HfNi3Si2 [C2/m, #12] / r²SCAN / formation enthalpy -0.7 eV per atom
CoCuZr4 [I422, #97] / r²SCAN / formation enthalpy -0.1 eV per atom
In5Pd2Sc4 [Pbam, #55] / r²SCAN / formation enthalpy -0.6 eV per atom
GaO6Y3 [R-3, #148] / r2SCAN+rVV10 / formation enthalpy -3.5 eV per atom